Relaxed structures from a DFT study of the reaction O-H* + O-SiHCl2* → (O)2SiHCl* + HCl (later ligand exchange; following O-H* + SiHCl3 → O-SiHCl2* + HCl; the grafted Si is bonded to one O of the surface) on hydroxylated α-Al2O3(0001), with 15.3 bridging OH per nm²

They can include metastable forms and reference structures, such as a clean host or a free molecule. Learned potentials proposed many of the starting structures, and made any amorphous part.

A slab (Al49ClH20O84Si), relaxed in r2SCAN+rVV10 with the first 35 atoms held:
155
Lattice="12.5758 0 0 -6.2879 10.891 0 0 0 22.5" pbc="T T F"
Al 0.001 0 6
Al 8.085 1.556 6
Al 3.594 3.112 6
Al -0.897 4.668 6
Al 7.187 6.224 6
Al 2.696 7.78 6
Al -1.796 9.335 6
O 11.002 0.59 6.137
O 1.299 1.069 6.137
O 3.871 1.453 6.137
O 6.511 2.146 6.137
O 9.383 2.625 6.137
O -0.621 3.009 6.137
O 2.019 3.702 6.137
O 4.892 4.181 6.137
O 7.464 4.565 6.137
O -2.472 5.258 6.137
O 0.401 5.737 6.137
O 2.972 6.121 6.137
O 5.612 6.814 6.137
O -4.091 7.293 6.137
O -1.519 7.677 6.137
O 1.121 8.369 6.137
O 3.994 8.848 6.137
O 6.565 9.233 6.137
O -3.37 9.925 6.137
O -0.498 10.404 6.137
O 2.074 10.788 6.137
Al 5.39 1.038 7.002
Al 0.899 2.594 7.002
Al 8.984 4.149 7.002
Al 4.492 5.705 7.002
Al 0.001 7.261 7.002
Al -4.49 8.817 7.002
Al 3.594 10.373 7.002
Al 2.694 0.52 7.279
Al 10.78 2.074 7.281
Al 6.289 3.632 7.282
Al 1.799 5.187 7.281
Al -2.695 6.742 7.281
Al 5.39 8.297 7.284
Al 0.9 9.855 7.279
O 4.275 0.067 8.275
O 6.791 0.562 8.277
O 9.6 0.935 8.276
O -0.215 1.617 8.277
O 2.298 2.11 8.272
O 5.106 2.489 8.278
O 7.87 3.181 8.281
O 10.38 3.678 8.281
O 0.617 4.042 8.272
O 3.377 4.737 8.282
O 5.891 5.227 8.278
O 8.703 5.603 8.286
O -1.116 6.288 8.281
O 1.399 6.783 8.28
O 4.203 7.154 8.289
O 6.971 7.842 8.284
O -3.092 8.336 8.278
O -0.286 8.711 8.276
O 2.478 9.401 8.281
O 4.991 9.89 8.279
O -4.775 10.264 8.279
Al 8.091 1.56 9.148
Al 3.592 3.11 9.149
Al -0.888 4.663 9.143
Al -1.796 9.338 9.135
Al 7.184 6.22 9.157
Al 2.692 7.783 9.163
Al 6.289 10.886 9.152
Al 5.389 1.047 9.608
Al 0.896 2.586 9.608
Al 8.986 4.158 9.618
Al 4.482 5.707 9.621
Al -0.003 7.254 9.607
Al -4.499 8.815 9.615
Al 3.596 10.366 9.61
O -0.641 3.221 10.437
O 2.215 3.579 10.44
O 8.367 0.129 10.452
O 11.185 0.471 10.464
O 1.113 0.958 10.464
O 3.873 1.673 10.464
O 6.697 2.037 10.469
O 9.199 2.526 10.467
O 4.712 4.076 10.463
O 7.47 4.794 10.47
O -2.278 5.163 10.497
O 0.211 5.621 10.453
O 2.944 6.343 10.491
O 5.794 6.698 10.474
O 8.305 7.191 10.477
O -1.517 7.896 10.47
O 1.294 8.263 10.46
O 3.794 8.735 10.472
O 6.558 9.448 10.468
O -3.185 9.814 10.461
O -0.681 10.303 10.451
Al 0.918 9.868 11.345
Al 2.696 0.519 11.392
Al 10.781 2.063 11.39
Al 6.292 3.637 11.395
Al 1.794 5.159 11.384
Al -2.682 6.753 11.4
Al 5.37 8.285 11.402
Al 12.552 0.006 11.722
Al 8.063 1.584 11.722
Al 3.578 3.136 11.717
Al -0.915 4.658 11.705
Al 7.177 6.249 11.732
Al -1.816 9.361 11.689
Al 2.633 7.772 11.756
O 0.642 4.158 12.471
O 6.944 0.435 12.604
H 4.815 0.611 12.649
O 9.6 1.1 12.566
O -0.423 1.529 12.617
O 2.449 1.999 12.598
H 0.327 2.146 12.627
O 5.115 2.66 12.571
O 7.665 3.099 12.63
O -2.035 3.552 12.612
O 3.147 4.652 12.599
O 6.054 5.117 12.614
O 8.737 5.786 12.577
O 4.185 7.31 12.569
O 6.754 7.764 12.634
O -2.913 8.22 12.599
O -0.264 8.888 12.555
O 2.259 9.32 12.616
O 5.125 9.774 12.604
H 3.034 9.907 12.644
O -4.767 10.428 12.571
O -2.207 10.865 12.622
H 8.424 3.706 12.656
H 3.864 5.3 12.678
O -1.192 6.21 12.691
O 1.453 6.691 12.664
H 7.485 8.404 12.653
H 7.38 0.15 13.412
H 0.861 4.223 13.409
H -0.183 9.348 13.394
H 9.776 1.354 13.472
H 2.798 1.76 13.46
H 5.27 2.914 13.48
H -1.656 3.313 13.463
H 6.421 4.837 13.456
H 8.889 5.994 13.498
Si 0.086 6.781 13.525
H 4.327 7.479 13.5
H -2.624 8.029 13.493
H 5.472 9.498 13.455
H -4.618 10.702 13.476
H -0.141 7.804 14.557
Cl 0.336 5.311 15.132
